DFT results

| Compound | Space group | System | Theory | Remark | Result |
|---|---|---|---|---|---|
| ordered AlSb0.75As0.25 | No. 215 | boron substituting for antimony (B_Sb), an ordered alloy | HSE06 | a further charge may be stable | q_max (stable charge states) 0.00 e; lowest value of q among the stable charge states -2 e |
| the gas-phase protolysis InF3 + CH3SH → In(CH3S)F2 + HF | - | - | transition-state theory with Eckart tunneling on PW6B95-D3(BJ)//ωB97X-D3(BJ) | the same calculation in ωB97M-V missed its lab check on rates; in ωB97M-V at 300 °C it's limited by collisions, so only an upper bound; overstated, as the saddle lies below the reactants | log10 of the high-pressure-limit rate constant (cm³ molecule⁻¹ s⁻¹) at 100 °C -9.4; log10 of the high-pressure-limit rate constant (cm³ molecule⁻¹ s⁻¹) at 200 °C -9.4; log10 of the high-pressure-limit rate constant (cm³ molecule⁻¹ s⁻¹) at 300 °C -9.4; log10 of the high-pressure-limit rate constant (cm³ molecule⁻¹ s⁻¹) at 400 °C -9.5 |
| amorphous In-Ga-Zn oxide (In:Ga:Zn = 2:3:1) | - | Ga atom (bonded to 5 O; to 6 O without the defect; 2.51 Å from the defect) at an O vacancy holding two H (charge +2; as one H on metal and a hydroxyl; the missing O was bonded to 1 In and 2 Ga; nearest metals Ga at 1.9 Å, In at 2.1 Å, Ga at 2.5 Å, In at 3.1 Å and Ga at 3.5 Å) | LAK on r2SCAN geometries | such values missed their lab check; a learned potential made the glass; the sign means little, as η is near 1 | C_Q(⁷¹Ga) 22.8 MHz |
| monoclinic hafnium oxide | No. 14 | carbon-scandium pair (C_O–Sc_Hf), charge +3, on the O site with 3 Hf at 2.04 to 2.14 Å | r2SCAN | such values missed their lab check | initial-state O 1s core-level shift ΔEB with respect to the perfect crystal for the atom at 3.2 Å from the defect centre 0.54 eV; initial-state O 1s core-level shift ΔEB with respect to the perfect crystal for the atom at 3.3 Å from the defect centre 0.69 eV; initial-state O 1s core-level shift ΔEB with respect to the perfect crystal for the atom at 3.4 Å from the defect centre 0.61 eV; oxygen 1s initial-state core-level shift (CLS) in binding energy with respect to the pristine crystal, for the one atom with the lower value among 2 inequivalent types 3.5 Å from the center of the defect 0.54 eV; initial-state O 1s core-level binding energy shift relative to the pristine crystal for an atom 3.5 Å from the defect center (higher value of 2 inequivalent site types at that distance) 0.75 eV; initial-state O 1s core-level shift ΔEB with respect to the perfect crystal for the atom at 3.9 Å from the defect centre 0.91 eV |